MgTa2Se2S2 (Pnnm) / HSE06 (remark: doubtful: it includes the strain energy of another functional's geometry) / energy of mixing from MgTa2S4 and MgTa2Se4 in the Pnnm structure: 6.061 meV/atom